DFT results

The reaction H(surface) + 1/2 Cl2(g) → Cl(surface) + 1/2 H2(g) on H-terminated Si(100)-(2×1), one H per dimer atom, after substituting Cl for 3.4 H per nm² (periodic surface cell, 1.18 nm² in area) was studied in rev-vdW-DF2//r2SCAN+rVV10 (remark: r2SCAN+rVV10 missed its lab check on metals), where its mean reaction energy (from zero up to this coverage) equals -1.70 eV.